{"formula": "amorphous In2O3", "case": "In atom (bonded to 6 O; 3.73 Å from the defect) at an O vacancy holding two H (charge 0; as two H on metals; the missing O was bonded to 3 In; nearest metals In at 2.2 Å, In at 2.3 Å, In at 2.4 Å, In at 3.2 Å and In at 3.2 Å)", "xc": "r2SCAN", "remark": "such values missed their lab check, which had only other elements; a learned potential made the glass", "quadrupole coupling C_Q of ¹¹⁵In [MHz]": -105, "field-gradient asymmetry η": 0.22}
{"formula": "Al_Ga with added H near the a-Al2O3/a-InGaZnO4 interface", "case": "2.6 Å from interface 2 on the amorphous InGaZnO4 side", "xc": "r2SCAN", "remark": "one site in one model; not checked against measurements", "binding energy (positive if bound) relative to a free H atom (Fermi level at the VBM of amorphous InGaZnO4) [eV]": 4.86, "binding energy (positive if bound) relative to a free H atom (Fermi level at mid-gap of amorphous InGaZnO4) [eV]": 4.10, "binding energy (positive if bound) relative to a free H atom (Fermi level at the CBM of amorphous InGaZnO4) [eV]": 3.34}
{"formula": "polar orthorhombic (Pca21) ZrO2 with Al on 12.5% of the cation sites and compensating vacancies on 3.12% of the O sites", "case": "clamped to the polar phase's (111) plane at 0% biaxial strain, in its own lowest orientation, one quasi-random Zr28Al4O62 cell", "xc": "r²SCAN+rVV10", "remark": "not checked against measurements; the best-oriented polar phase is strongly distorted", "shortest edge of the pseudocubic cell [Å]": 5.002, "middle edge of the pseudocubic cell [Å]": 5.081, "longest edge of the pseudocubic cell [Å]": 5.248}
{"formula": "Si on C's site near the interface of SiO2 on 4H-SiC(1-100)", "case": "0.2 Å into the amorphous SiO2 from interface 2, at a site bonded to 1 O + 3 Si", "xc": "HISS", "remark": "one site in one model; its depth differs with its charge; the same calculation in HSE06 missed its lab check", "effective correlation energy U (charge +1) [eV]": 0.44, "effective correlation energy U (charge 0) [eV]": 3.31}
{"formula": "β-Si3N4(0001) with 6.0 Si-H and 6.0 NH per nm²", "case": "O atom (bonded to Si of the surface; accepting an H bond from N) of reacted O3 (split into OH (with H from the slab, on Si), O (on Si) and O (on N)), areal coverage of 0.67 per square nanometer", "xc": "r²SCAN ΔSCF on r²SCAN+rVV10 geometries", "remark": "its lab check passed, but had no case like this; other products may be lower; less sure, as electrons probably drifted into a level that the hole pulls down", "core-level O 1s binding energy (from the vacuum level of the adsorbate-free surface, calibrated to one measured line) [eV]": 533.30}
{"formula": "GaMe3 adsorbed on GaN(10-10), with one F on each top Ga and one H on each top N", "case": "coverage 1.01 per nm², reacted: split into GaC2H6F (with F from the surface, on F) and CH3 (on Ga), 1 Ga-C bond opened", "xc": "HSE06-D3//r²SCAN+rVV10", "remark": "not checked against measurements; other products may be lower", "reactive adsorption energy from the gas (negative if exothermic) [eV]": -1.75}
{"formula": "the aqueous oxidation of the Si-Si bond of SiH(OH)2-SiH3 (a cluster model of silicon) by H2O2 with HCl", "case": "3 further explicit waters, etchant at 1 mol/L, its parts already together, multistep oxidation", "xc": "DLPNO-CCSD(T)/CBS//B3LYP-D4 plus ωB97M-V/SMD solvation", "remark": "this method missed its lab check", "Gibbs energy barrier at 25 °C (largest rise from the reactants or any minimum reached first) [kJ/mol]": 81.5, "log10 of the Eyring rate per bond in s⁻¹ (25 °C, 1 mol/L of preassociated etchant)": -1.5}
{"formula": "dimolybdenum nitride", "sg": "I41/amd", "case": "Bi_{N} defect", "xc": "r2SCAN", "remark": "not checked against measurements; the host's order may not be its lowest; the perfect host can distort, which makes this less sure; the ideal crystal is unstable in this method", "solution energy (against bulk Bi and N2) [eV]": 10.37}
{"formula": "diamond cubic silicon", "sg": "Fd-3m", "case": "Au_{Si}–Ga_{Si} complex, charge 0, spin 1, about C3v symmetry, nucleus: Si with 4 Si at 2.34 to 2.36 Å, 3.91 Å from the atom with the most spin, mean of 6 alike", "xc": "HSE06", "remark": "the ground state is unsure; the isotropic part lacks core polarization", "isotropic ²⁹Si hyperfine coupling a [MHz]": -3.99, "axial ²⁹Si hyperfine coupling b (A∥ = a + 2b) [MHz]": -1.98}
{"formula": "Ga-Zn-O in the amorphous phase (Ga:Zn at. ratio 2:1)", "case": "Ga atom (bonded to 4 O; 3.40 Å from the defect) at an O vacancy holding one H (charge +1; as H on metal; the missing O was bonded to 2 Ga and 1 Zn; nearest metals Zn at 1.7 Å, Ga at 1.8 Å, Ga at 3.1 Å, Ga at 3.3 Å and Ga at 3.3 Å)", "xc": "r2SCAN", "remark": "such values missed their lab check; a learned potential made the glass; the sign means little, as η is near 1", "quadrupole coupling C_Q of ⁷¹Ga [MHz]": 16.0, "field-gradient asymmetry η": 0.91}
{"formula": "SiO2(101) (α-cristobalite, 4.9 single silanols/nm²)", "case": "band of the O-H stretch of OH bonded to Si (one mode per cell) at the reacting site before the step Zn-O-H* + HfCl4 → Zn-O-HfCl3* + HCl (earlier: ZnMe2 binds at O-H and loses Me as CH4, then H2O replaces the grafted group's Me with OH, releasing CH4), 1.6 nm² supercell", "xc": "rev-vdW-DF2", "remark": "such values missed their lab check in r2SCAN+rVV10", "harmonic wavenumber [cm-1]": 3646}
{"formula": "short-circuited HfN(111)/Pca2_1-Hf0.5Zr0.5O2(001)/HfN(111) heterostructure with each electrode terminated by its Hf plane", "case": "8 cation planes thick, ordered alloy, rock-salt HfN strained to fit the film, abrupt single-domain model, polarization counted from cubic fluorite, polarized from bottom to top, with one O moved from the film's outermost layer into the electrode at the bottom interface, one per 79 Å², neutral cell", "xc": "r²SCAN+rVV10", "remark": "this method missed its lab check; the electrode is strained by up to 5.3%; the film became distorted at an interface", "energy to move that O into the electrode [eV]": 6.79}
{"formula": "zinc-blende boron nitride", "case": "Fe_{B} defect, net spin moment: 4 μB for charge +1, 5 μB for charge 0, metastable defect configuration for charge +1", "xc": "HSE06", "remark": "a lower electronic state was found; such barriers missed their lab check, and real ones can be far lower", "Marcus capture barrier (hole capture at charge 0) [eV]": 0.00}
{"formula": "Si vacancy near the pseudomorphic Si/Si0.75Ge0.25(001) interface", "case": "2.1 Å from the interface 1 plane, in Si0.75Ge0.25, coordinated to 4 Si", "xc": "HSE06", "remark": "one site in one model; a nearby site is lower; a lower state of another sort isn't counted; this method missed its lab check", "effective correlation energy U (charge +1) [eV]": 0.16, "effective correlation energy U (charge 0) [eV]": 0.44, "effective correlation energy U (charge -1) [eV]": 0.13}
{"formula": "amorphous 1:4:1 indium-gallium-zinc oxide", "case": "Zn atom (bonded to 4 O; 3.91 Å from the defect) at an O vacancy holding two H (charge +2; as one H on metal and a hydroxyl; the missing O was bonded to 1 In, 1 Ga and 2 Zn; nearest metals Zn at 1.9 Å, Zn at 2.0 Å, Ga at 2.2 Å, In at 2.4 Å and Ga at 3.5 Å)", "xc": "HSE06 on r²SCAN geometries", "remark": "such values missed their lab check; a learned potential made the glass; the structure isn't a minimum in HSE06", "quadrupole coupling C_Q of ⁶⁷Zn [MHz]": -27.6}
{"formula": "bare rutile SnO2(110)", "case": "ordered monolayer of the phosphonic acid C6H7O3P (R-PO(OH)2 → RPO3H* + H*, R = phenyl, H* on a surface anion)", "xc": "BEEF-vdW on rev-vdW-DF2 geometries", "remark": "not checked against measurements; sensitive to the slab's thickness; a small difference, which magnifies errors; at one density or more, not every molecule is bonded to the surface; at one density or more, protons moved, so the layer isn't quite the equation's product; at one density or more, a proton has passed between the heads, so the equation gives their average form", "reaction energy per added molecule (on going from 3.11 to 4.66 per nm², negative if favourable) [eV]": -0.5}
{"formula": "Pd/Pt(111) (single adatom)", "xc": "RPBE", "remark": "the same calculation in r2SCAN+rVV10 missed its lab check on barriers", "hopping diffusion barrier in the easiest direction [eV]": 0.210}
{"formula": "amorphous 2:1:3 indium-gallium-zinc oxide", "case": "O atom (bonded to 1 In, 1 Ga and 1 Zn; 2.11 Å from the defect) at interstitial H (charge +1; as a hydroxyl; nearest metals Ga at 2.5 Å, In at 2.5 Å, Ga at 2.8 Å, Zn at 2.9 Å and In at 2.9 Å)", "xc": "r2SCAN", "remark": "such values missed their lab check; a learned potential made the glass", "quadrupole coupling C_Q of ¹⁷O [MHz]": 4.58, "field-gradient asymmetry η": 0.73}
{"formula": "the reactant complex of the gas-phase protolysis RuF5 + HCl → RuClF4 + HF", "case": "quartet", "xc": "PBE0-D3(BJ)//ωB97X-D3(BJ)", "remark": "not checked against measurements", "enthalpy at 298 K relative to the separated reactants [kJ/mol]": -70.6}
{"formula": "amorphous In-Ga-Zn oxide (In:Ga:Zn = 5:1:3)", "case": "O atom (bonded to 3 In and 1 Zn; to 4 In without the defect; 3.66 Å from the defect) at interstitial H (charge +1; as a hydroxyl; nearest metals Zn at 2.6 Å, In at 2.6 Å, In at 2.7 Å, In at 2.7 Å and In at 2.8 Å)", "xc": "r2SCAN", "remark": "not checked against measurements; a learned potential made the glass; without the cell's charged background, about 0.2 eV higher per unit of positive charge; with the core hole its sign may differ", "initial-state O 1s binding-energy shift (relative to its element's mean in the defect-free film) [eV]": -0.02, "initial-state O 1s binding-energy shift (relative to the same atom without the defect) [eV]": -0.05}
{"formula": "In-Zn-O in the amorphous phase (In:Zn at. ratio 5:1)", "case": "O atom (bonded to 2 In and 1 Zn; 3.86 Å from the defect) at two interstitial H from a split H2 (charge 0; as one H on metal and a hydroxyl; the metals nearest to either H are In at 1.8 Å, Zn at 2.3 Å, Zn at 2.4 Å, In at 2.8 Å and In at 2.8 Å)", "xc": "r2SCAN", "remark": "such values missed their lab check; a learned potential made the glass", "quadrupole coupling C_Q of ¹⁷O [MHz]": 4.66, "field-gradient asymmetry η": 0.71}
{"formula": "the reaction C2H4* + O* → CH2CH* + OH* on Ir(100)", "xc": "harmonic transition-state theory on rev-vdW-DF2", "remark": "this method missed its lab check on barriers", "log10 of the forward rate constant in s⁻¹ (200 °C, per site at unit coverages)": 3.7, "log10 of the forward rate constant in s⁻¹ (300 °C, per site at unit coverages)": 5.2, "log10 of the forward rate constant in s⁻¹ (400 °C, per site at unit coverages)": 6.3, "log10 of the backward rate constant in s⁻¹ (300 °C, per site at unit coverages)": 1.2}
{"formula": "sapphire (alumina)", "case": "Nb_{Al} defect, charge -1, spin 3/2, about C3 symmetry, nucleus: Al with 6 O at 1.81 to 1.98 Å, 3.55 Å from the atom with the most spin, mean of 3 alike", "xc": "r²SCAN on HSE06 geometries", "quadrupole coupling eQVzz/h of ²⁷Al [MHz]": -4.34, "net spin on the atom (in its Voronoi cell) [electrons]": 0.004}
{"formula": "bare Al(111)", "case": "ordered monolayer of C6H6O (R-OH → RO* + ½ H2, R = phenyl)", "xc": "r²SCAN+rVV10 on rev-vdW-DF2 geometries", "remark": "this kind of calculation missed its lab check", "packing density with the lowest energy per molecule (out of 3.63, 4.15 and 4.84) [molecules/nm²]": 4.84}